Simulation summary

DFT (r2SCAN) gives the (100) surface of Pd7Ni5 [C2/m] (10.9 Å film) a surface energy of 1.76 J/m2.

r2SCAN+rVV10 gives a (11-20)-oriented surface of CrIr [P-6m2] (t$_{film}$ = 4.0 Å) (remark: doubtful: the cells may be in different spin or electronic states, so their differences needn't come from the stated change) a surface energy of 2.99 J/m2.

HISS predicts that the (110) surface of Ba3Zn4Ge2 [C2/m] (4.1 Å film) (remark: doubtful: it includes the strain energy of another functional's geometry) has a surface energy of 0.55 J/m2.

hybrid DFT (HSE06) gives a (100)-oriented surface of Ba$_2$BrInO$_3$ [P4/nmm] (t$_{film}$ = 8.5 Å) a surface energy of 0.61 J/m2.